First-principles data

Q: What does r2SCAN meta-GGA give for Cu3BS4 [I-42m]?
A: The shear elastic modulus is 39.2 GPa, the E-modulus is 104 GPa, the Poisson ratio is 0.33, the theoretical density is 4.37 g/cm³, the inverse volume compressibility is 103 GPa and the universal anisotropy is 0.68.

Task: estimate the r2SCAN meta-GGA result for Zn5Ga3 [Cmmm].
Answer: small-sphere absorption in water over the 400–700 nm range 4.0 μm²/μm³ and small-sphere absorption in water over the 700–1350 nm range 0.91 μm²/μm³

Task: estimate the r²SCAN+rVV10 result for C13H13Cl2CuN3OS [P-1].
Answer: saturation magnetization 0.033 T

Task: estimate the r2SCAN meta-GGA result for SrZn3Ti4O12 [Im-3].
Answer: slope of E_g versus pressure 2.4 meV/GPa, calculated V(dE_g/dV) -0.52 eV, calculated change in the smallest direct energy gap per unit volumetric strain -0.52 eV and inverse volume compressibility 219 GPa